Calculated properties

| crystal | system | method | remark | result |
|---|---|---|---|---|
| reaction NH* + O* → OH* + N* on Al-terminated γ-TiAl(110) | - | r2SCAN+rVV10//rev-vdW-DF2 | not checked against measurements; the slab's lower magnetic state isn't used | reaction energy (each species adsorbed separately) 0.59 eV |
| the reaction NH2NH* → NH2N* + H* on Rh(211) | - | r2SCAN+rVV10//rev-vdW-DF2 | not checked against measurements; the slab's lower magnetic state isn't used | reaction energy (each species adsorbed separately) 0.02 eV |
| surface reaction Al(CH<sub>3</sub>)<sub>3</sub>(a) → Al(CH<sub>3</sub>)<sub>2</sub>(a) + CH<sub>3</sub>(a) on Al-terminated θ-CuAl<sub>2</sub>(001) in the presence of preadsorbed Cu (21.9 atoms nm⁻²) | A = 1.46 nm² | rev-vdW-DF2 | this method puts whole depositions too far uphill; the surface itself rearranges; the layer rearranges into a lower form than its reference; an adsorbed state may be short-lived; the layer has a lower arrangement that the search missed; the layer is metastable; the products may have a lower form, or attract | reaction energy (each species adsorbed separately) 0.47 eV |
| the reaction CH3CHCH* → CH3CCH* + H* on Co(0001) | - | r2SCAN+rVV10//rev-vdW-DF2 | not checked against measurements | reaction energy (each species adsorbed separately) -0.89 eV |
| surface decomposition of SiHBr<sub>3</sub>* to SiHBr<sub>2</sub>* + Br* on the Si termination of tetragonal-phase WSi<sub>2</sub>(112) | - | RPBE//rev-vdW-DF2 | not checked against measurements | reaction energy (each species adsorbed separately) -1.46 eV |
| c-[CCHCHCH(O)CHCH]* + O* → c-[CCCHCH(O)CHCH]* + OH* on Mo(110) | - | rev-vdW-DF2 | not checked against measurements | reaction energy (each species adsorbed separately) 0.53 eV |
| AlN(0001), with NH2 on three in four of the top Al atoms and NH3 on the rest | reaction N-H* + MoOF4 → N-MoOF3* + HF, 1.00 nm² cell | ωB97M-V//r2SCAN+rVV10 | not checked against measurements; other bonds change too; the polar slab has an unscreened field | reaction energy (from the separated reactants to the adsorbed products) -1.45 eV; reaction energy (from the separated reactants to the separated products) -0.78 eV; desorption energy of the gaseous product 0.67 eV |
| reaction cyclo[CH2CHCHCHCHCH]* → C6H6* + H* on Si-terminated TiSi(210) (axes b < c < a) | - | rev-vdW-DF2 | not checked against measurements | reaction energy (each species adsorbed separately) -0.42 eV |
| bare W(110) | reaction Si2Cl6 → Si(SiCl3)Cl2* + Cl* at a full inhibitor layer of (dimethylamino)trimethylsilane (bound by SiMe3(NMe2) → SiC5H14N* + ½ H2; 2.0 per nm²), 1.48 nm² cell | rev-vdW-DF2//r2SCAN+rVV10 | not checked against measurements; other bonds change too; the inhibitors move aside, over an unknown barrier | reaction energy (from the separated reactants to the adsorbed products) -3.34 eV |
| otherwise clean GaN(10-10) | reaction NH2* + H* → NH* + H2(g) (elimination from an adsorbed fragment; the group's H leaves with the other site's H, and its N atom bonds to that site) at two bonded surface atoms (Ga-NH2 and N-H), 1.32 nm² cell | r2SCAN+rVV10 | not checked against measurements | reaction energy (to the separated products) 3.89 eV |
| bare Ru(0001) | reaction Hf(MeCp)2Me(OMe) → Hf(MeCp)2(OMe)* + Me* (Hf(MeCp)2Me(OMe) = methoxo(methyl)bis(methylcyclopentadienyl)hafnium) at a full inhibitor layer of 3-hexyne (bound by hexyne → C6H9* + ½ H2; 3.2 per nm²), 1.57 nm² cell | r2SCAN+rVV10 | not checked against measurements; a product has no bond to the surface, and might desorb | reaction energy (from the separated reactants to the adsorbed products) 0.25 eV |
| amorphous SiO<sub>2</sub> network averaging 1/6 OH group per Si atom (model stoichiometry Si<sub>36</sub>O<sub>75</sub>H<sub>6</sub>) | reaction Si-O + HF → Si-F + H-O of one molecule with one Si-O bond, scission of a representative 1.62 Å bond, with 4 O around the attacked silicon and 2 Si subtending 142° at the leaving oxygen | PBE0-D3(BJ) on r2SCAN+rVV10 geometries | the same calculation in r2SCAN+rVV10 missed its lab check on reaction energies; the glass is a bond-switching model | reaction energy (from the free gas and the empty glass, negative if favourable) -0.07 eV |
| N(CH<sub>3</sub>)<sub>2</sub>* + N<sub>2</sub>H<sub>4</sub>* → HN(CH<sub>3</sub>)<sub>2</sub>* + NH<sub>2</sub>NH* on HfN(100) (Hf/N termination) | - | RPBE//rev-vdW-DF2 | not checked against measurements; the program warned about an electronic state | reaction energy (each species adsorbed separately) -0.22 eV |
| amorphous HfO<sub>2</sub> surface bearing 6.7 OH groups per nm² | reaction O-H* + Hf(NMe2)4 → O-Hf(NMe2)3* + HNMe2 (Hf(NMe2)4 = tetrakis(dimethylamido)hafnium) at a full inhibitor layer of 3-hexyne (bound by hexyne + H* → C6H11*; 2.5 per nm²), supercell area of 1.19 nm² | ωB97M-V//r2SCAN+rVV10 | not checked against measurements; a surface atom is drawn up, over an unknown barrier; one patch of a glass that a learned potential made | reaction energy (from the separated reactants to the adsorbed products) -0.43 eV; reaction energy (from the separated reactants to the separated products) 0.15 eV |
| HN(CH<sub>3</sub>)<sub>2</sub> formation on Al/Ni-terminated NiAl(110) via Al(N(CH<sub>3</sub>)<sub>2</sub>) + H → Al + HN(CH<sub>3</sub>)<sub>2</sub> (all species adsorbed) | - | r2SCAN+rVV10//rev-vdW-DF2 | this method puts whole depositions too far uphill | reaction energy (each species adsorbed separately) 0.88 eV |
| the reaction MoO2I* → MoOI* + O* on Si-terminated Mo3Si(110) | - | RPBE//rev-vdW-DF2 | this method puts whole depositions too far uphill | reaction energy (each species adsorbed separately) 0.30 eV |